Computed values

crystal, system, method, remark, result
lone Ir adatom at an A-type step edge on the Ir(111) surface, -, transition-state theory on RPBE with r2SCAN+rVV10's prefactor, the same calculation in r2SCAN+rVV10 missed its lab check on barriers, k_edge per path for hopping along the step foot (T = 25 °C) 2.5e-07 s⁻¹; k_edge per path for hopping along the step foot (T = 100 °C) 0.0018 s⁻¹; k_edge per path for hopping along the step foot (T = 250 °C) 46 s⁻¹; k_edge per path for hopping along the step foot (T = 400 °C) 13000 s⁻¹
gaseous TaF2(NH2), name: amidodifluorotantalum, ωB97M-V//ωB97X-D3(BJ), not checked against measurements; spin-contaminated, E(neutral) − E(anion) at the anion's equilibrium geometry 0.79 eV
an extra Co atom in hydrogenated amorphous silicon nitride (SiN:H) with 20% H, "charge +1, mean over cells' lowest sites", r2SCAN, this method missed its lab check; the glass is a bond-switching model, minimum interatomic distance to Co 1.70 Å
amorphous InGaZnO4 of low density (5.24 g/cm³), "O atom (bonded to 2 In and 1 Ga; 3.77 Å from the defect) at an O vacancy holding two H (charge +2; as one H on metal and a hydroxyl; the missing O was bonded to 2 Ga and 1 Zn; nearest metals Ga at 1.7 Å, Ga at 1.9 Å, In at 4.0 Å, Ga at 4.0 Å and Zn at 4.2 Å)", r2SCAN, "not checked against measurements; a learned potential made the glass; without the cell's charged background, about 0.2 eV higher per unit of positive charge; with the core hole its sign may differ", O 1s XPS binding energy shift (initial-state approximation) referenced to the mean of all O sites in the defect-free film 0.23 eV; initial-state O 1s core-level binding energy shift relative to the same atom in the defect-free structure 0.13 eV
a-SiO2 (4.1 OH/nm²), "etch step (*O)3SiF + SF4(g) → (*O)2SiF2 + *OSF3 (SF4 breaking the Si-O back bond), at the Si atom initially bonded to one F (1.58 Å) and three O (1.60, 1.61, 1.63 Å), 1.60 Å bond cleaved, 1.45 nm² surface cell", HSE06-D3(BJ)//r2SCAN+rVV10, "r2SCAN+rVV10 missed its lab check on barriers; one patch of a glass that a learned potential made; one site of one small amorphous model; the reference surface relaxed to a lower form; the surface is metastable, as it has a lower form", activation energy from the adsorbed state 1.07 eV; transition-state energy relative to the separated reactants 0.55 eV; Ea (reverse) 0.21 eV; largest energy rise from any state to a later one on the reaction profile (overall barrier) 1.07 eV
(130) twin in C54 TiSi2, conventional cell with a the shortest and c the longest edge, PBEsol, not checked against measurements, grain boundary formation energy 0.736 J/m2
α-Al2O3, "carbon replacing aluminum next to yttrium replacing aluminum, q = +1, point group C1", r2SCAN, -, "interatomic distance d_C–O from the defect C, averaged over 3 adjacent O atoms 1.295 Å; total spin magnetic moment 0 μB"
bare Si(001)-2×1 surface with one Ga atom occupying the closest equivalent top-layer position that has no bond to the site, "reaction Si2H6(g) → Si2H5* + H* (dissociative adsorption) at the two atoms of one dimer (bare Si and bare Si), surface supercell of 2.36 nm²", r2SCAN+rVV10, -, formed Si-Si bond length in the final state (FS) 2.34 Å; bond distance of the new H-Si bond in the product state 1.49 Å